Simulation summary

formula, case, method, remark, "Zr 3d5/2 binding energy (referenced to the vacuum level of the adsorbate-free surface, calibrated to one measured line) [eV]"
clean monoclinic ZrO2(-111) surface, "surface Zr atom (bonded to 6 O, and to O of the adsorbate; 1.3 Å below the adsorbate-free surface's top heavy atom) beside intact adsorbed CF3COOH, 0.75 nm⁻² coverage", PBEsol ΔSCF on r²SCAN+rVV10 geometries, "its lab check passed, but had no case like this; its calibration, in a metal, may not carry over; at best metastable, as a reacted form is lower; a bond of the surface opens; less sure for a transition metal in a compound", 186.54